Computed values

r²SCAN+rVV10 on rev-vdW-DF2 geometries run on single Ni atom on freestanding 1H-NbS2 monolayer with one S vacancy in the top S layer (remark: not checked against measurements; a trap on the path costs more to leave; noisy, as this method makes the sheet falsely magnetic) finished: penetration barrier from above, relative to the landing site = 1.46 eV, activation energy for passing through the sheet from below, starting from the landing site = 2.16 eV
r²SCAN on r²SCAN+rVV10 geometries run on adsorbate-free Si(100) with buckled Si-Si dimers in a p(2×2) arrangement, Cl atom (in Cl2Hf; bonded to Hf; one of 2 alike) of reacted HfCl4 (split into Cl2Hf (on Si) and 2 × Cl (on Si)), coverage 0.85 × 10¹⁴ cm⁻² (remark: other products may be lower) finished: atoms-in-molecules (AIM) charge on Cl in the ground state = -0.57 e, final-state partial charge on Cl from Bader analysis, including the charge of the core hole = 0.10 e, screening electrons gained by the adsorbate with the core hole (Bader count, which overstates charge transfer) = 0.44, range of initial-state Cl 2p3/2 core-level shifts among like atoms (max − min) = 0.30 eV
rev-vdW-DF2 run on SiCl4(ads) → SiCl3(ads) + Cl(ads) on CoSi(100) with mixed Co/Si termination (remark: not checked against measurements) finished: energy change of the surface reaction, each species adsorbed on its own = -1.24 eV
r²SCAN ΔSCF on r²SCAN+rVV10 geometries run on α-cristobalite SiO2(101) with 4.9 single silanols per nm², Cl atom (in BCl3HHfO2; bonded to Hf; one of 3 alike) of the adsorbed product of the step B-O-H* + HfCl4 → B-O-HfCl3* + HCl (earlier: BCl3 binds at O-H and loses Cl as HCl, then H2O replaces the grafted group's Cl with OH, releasing HCl (twice)), coverage 0.61 per nm² (remark: not checked against measurements; the product may have lower forms) finished: ΔBE(Cl 2p3/2) vs. Cl bonded to Hf in HfCl4(g) = -1.69 eV, Cl 2p3/2 initial-state shift vs. Hf-bound Cl in HfCl4(g) = -1.15 eV, final-state contribution to the Cl 2p3/2 core-level shift relative to Cl bonded to Hf in gas-phase HfCl4 = -0.54 eV
DFT (r2SCAN) run on molybdenite (MoS2) (P63/mmc), (H_i + F_S) complex, 2H polytype, at the measured lattice, charge 0, Cs symmetry, local vibrational mode: the 2nd highest of 3 finished: Δω_harm (H→D at the defect) = -219.8 1/cm, harmonic frequency ratio r = ω(H)/ω(D) for deuterium substitution of the defect's hydrogen = 1.366
DD-PBE0 on r²SCAN geometries run on an extra Al atom in amorphous Y2Si2O7, charge +3, mean over cells (remark: not checked against measurements; a learned potential made the glass; a lower path may be missing) finished: diffusion barrier for 10 Å of travel starting at the global-minimum site = 4.55 eV
ωB97M-V//ωB97X-D3(BJ) run on fragmentation of gaseous CHFBr⁺ to CFBr⁺ and a neutral H atom (remark: not checked against measurements) finished: 0 K dissociation energy = 4.80 eV
ωB97X-D3(BJ) run on gaseous C6H5I⁻, doublet, anion of: iodobenzene finished: zero point energy (ZPE) = 2.380 eV
r²SCAN-D4//PBE0-D3(BJ) run on gas-phase reaction NbEtCl4 → NbCl4 + Et (remark: not checked against measurements) finished: BDE_298 = 149.5 kJ mol⁻¹
ωB97X-D3(BJ) run on SiHCl3 + HCOOH → SiCl3OCHO + H2 (gas-phase protonolysis) finished: first reactant's reacting Si–H bond length = 1.47 angstrom, BO_Mayer(Si–H) of the reacting bond in reactant 1 = 0.94, Hirshfeld atomic charge on silicon in reactant 1 = 0.35 e, d(H–O) of the reacting bond in the second reactant = 0.97 angstrom, second-reactant Mayer bond order for the H–O bond that undergoes reaction = 0.95
r²SCAN (VASP) run on indium phosphide (InP) (F-43m), Sc_In at the ISF on the (111) plane, q = 0, with respect to the same defect in the bulk (remark: not checked against measurements) finished: E_site at d = 0.4 Å from the fault center (cation-face side, hexagonal layer) = -0.054 eV, relative defect energy ΔE at a hexagonal (h) site 3.0 Å from the fault mid-plane towards the anion-polar face = -0.037 eV, relative energy of the site with local cubic stacking 3.9 Å from the fault midplane on the cation-face side = -0.024 eV, relative energy of the site with local cubic stacking 10.7 Å from the fault midplane on the cation-face side = 0.000 eV
r²SCAN+rVV10 run on RuAl(110) (clean surface), C atom (bonded to H and 2 C, and to Ru of the surface) of intact adsorbed hexafluoroacetylacetone (enol), coverage 1.00 × 10¹⁴ cm⁻² finished: internuclear distance of the carbon-hydrogen bond = 1.09 angstrom, shortest C–C bond length = 1.44 angstrom, maximum C–C bond length = 1.47 angstrom, C(adsorbate)-Ru(surface) bond distance = 2.18 angstrom, vertical offset Δz from the highest non-H atom of the pre-adsorption surface = 2.1 angstrom
PBE0-D3(BJ)//ωB97X-D3(BJ) run on gas-phase dissociative electron attachment e⁻ + MoCp2(OH)2 → MoCp2(OH)⁻ + OH (remark: not checked against measurements) finished: 0 K thermochemical limit for the reaction = 2.18 eV
PBE0-D3(BJ)//ωB97X-D3(BJ) run on the gas-phase dissociative ionization e⁻ + LaCl2(NMe2) → LaCl(NMe2)⁺ + Cl + 2 e⁻ (remark: not checked against measurements) finished: 0 K thermochemical limit for the reaction = 10.45 eV
LAK on r²SCAN geometries run on a-InGaZnO4, Ga atom (bonded to 4 O; 3.48 Å from the defect) at an O vacancy (charge +2; the missing O was bonded to 3 In; nearest metals In at 2.1 Å, In at 2.2 Å, In at 2.2 Å, Zn at 3.0 Å and In at 3.2 Å) (remark: such values missed their lab check; a learned potential made the glass) finished: quadrupole interaction constant C_Q of the ⁷¹Ga nucleus = -16.1 MHz
transition-state theory on optB88-vdW//r²SCAN+rVV10 (no better than guessing on published processes) run on bare W(110) versus amorphous Si3N4 with 4.3 NH2 and 4.3 NH per nm², initial uptake of (tert-butylimido)tris(dimethylamido)tantalum after the inhibitor aniline (100 Pa; a layer with a one-molecule gap in each cell wherever it stays), precursor partial pressure 10 Pa (remark: r2SCAN+rVV10 missed its lab check on sticking probabilities; first steps on ideal surfaces, not a film's selectivity; one patch of a glass that a learned potential made; the limits are for a further step that takes 1 s or no time; the slab has a lower form; this approach missed its lab check on selectivity; uptake on W(110) may be too high) finished: lower limit of the common logarithm of the W(110)-to-Si3N4 uptake-rate ratio at 250 °C = -2.7, lower limit of the common logarithm of the W(110)-to-Si3N4 uptake-rate ratio at 350 °C = -4.7, upper limit of log10 of the uptake rate on W(110) over that on Si3N4 at 250 °C = 0.8, upper limit of log10 of the uptake rate on W(110) over that on Si3N4 at 350 °C = 1.9
DFT (r2SCAN) run on Fe (Im-3m), in shear on (110) along [1-11], other stresses relaxed (remark: not checked against measurements; functionals differ widely for this metal) finished: critical engineering shear strain at the stress peak = 17.5 %
r²SCAN-D4//ωB97X-D3(BJ) run on gas-phase ion-pair formation e⁻ + Ga(acac)3 → Ga(acac)2⁺ + acac⁻ + e⁻, acac: acetylacetonato (remark: not checked against measurements) finished: 0 K thermochemical limit for the reaction = 6.04 eV
r²SCAN-D4/SMD//B3LYP-D4 with no outer waters run on the aqueous conversion of [Bi(C2H5O7P2)(OH)(H2O)4]⁻ (distorted pentagonal bipyramidal, singlet, ligand bound by 2 phosphoryl O, protonated at alcohol O and phosphoryl O) to [Bi(C2H5O7P2)(OH)(H2O)2]⁻ (octahedral, singlet, ligand bound by 1 alcohol OH and 2 phosphoryl O, protonated at coordinated alcohol O and phosphoryl O), balanced by liquid water; ligand, in any protonation state: 1-hydroxyethane-1,1-diphosphonate (remark: not checked against measurements) finished: standard Gibbs energy change at 25 °C = 4.6 kJ mol⁻¹
optB88-vdW//rev-vdW-DF2 run on reaction Ru(C6H6)(chd)(g) + 12 NH3(g) → Ru(s) + 12 HCN(g) + 19 H2(g), chd: 1,3-cyclohexadiene (remark: this method missed its lab check, putting depositions too far uphill) finished: electronic reaction energy ΔE_r = 23.43 eV, free energy of reaction, ΔG_r, at 200 °C and a partial pressure of 1 bar for each gas = 7.34 eV, free energy of reaction, ΔG_r, at 300 °C and a partial pressure of 1 bar for each gas = 4.90 eV, free energy of reaction, ΔG_r, at 400 °C and a partial pressure of 1 bar for each gas = 2.41 eV
PBE0-D3(BJ)//ωB97X-D3(BJ) run on gaseous GeCl3I, name: trichloroiodogermane finished: IE_v = 10.17 eV
HSE06 on r²SCAN geometries run on amorphous indium gallium oxide with an atomic In:Ga ratio of 1:1, O atom (bonded to 4 In; 2.67 Å from the defect) at an O vacancy (charge +2; the missing O was bonded to 2 In and 1 Ga; nearest metals In at 2.1 Å, Ga at 2.5 Å, In at 2.6 Å, In at 3.2 Å and In at 3.3 Å) (remark: such values missed their lab check; a learned potential made the glass; includes a lasting rearrangement of the glass) finished: ¹⁷O quadrupolar coupling constant C_Q = 3.03 MHz
DFT (r2SCAN) run on amorphous In-Ga oxide (In:Ga = 1:5), O atom (bonded to 1 In and 2 Ga; 3.42 Å from the defect) at interstitial H (charge -1; as a hydroxyl; nearest metals Ga at 2.6 Å, Ga at 2.6 Å, In at 2.8 Å, Ga at 3.1 Å and Ga at 3.1 Å) (remark: such values missed their lab check; a learned potential made the glass; metals trap two of the electrons, and in HSE06 such forms are almost never as stable as charge +1) finished: ¹⁷O quadrupolar coupling constant C_Q = 6.30 MHz, electric field gradient asymmetry parameter = 0.26
r²SCAN + spin-orbit coupling + Boltzmann transport with a constant relaxation time run on NaGe6As6 (C2/m), crystal structure from r²SCAN, cell edges b, c, a in order of increasing length (remark: the same calculation in r2SCAN missed its lab check on Hall coefficients for a constant mean free path; a component's sign depends on the scattering that is assumed; so anisotropic that a polycrystal's value can lie far from the mean) finished: ordinary Hall effect (OHE) coefficient averaged over orientations at 295 K (weak field, negative for electrons) = -8.51 ×10⁻¹⁰ m³/C